Simulation summary

[MACE-MPA-0 (machine-learned potential)] La2NiZn3 (space group Pmm2): Hill-averaged shear modulus G_H = 14.36 GPa, modulus of elasticity (Hill average) = 39.27 GPa, ν (Hill average) = 0.367, polycrystalline longitudinal elastic wave velocity v_l = 3.217 km/s, S-wave velocity of the polycrystalline material = 1.475 km/s, Debye temperature (elastic) = 175.7 K
[rev-vdW-DF2] LaFAt2 (space group R3m): Hill-averaged shear modulus G_H = 12.86 GPa, modulus of elasticity (Hill average) = 33.06 GPa, elastic constant C11 = 71.09 GPa, elastic constant C12 = 29.47 GPa, elastic constant C13 = 8.19 GPa